compound; functional; work of separation [J/m2]; shortest film–substrate distance [Å]; dipole potential step across the interface [eV]
Sb₂Te₃(0001) (R3̄m)/Ba₄As₂O(001) (I4/mmm) interface; r2SCAN+rVV10; 0.46; 3.52; 0.88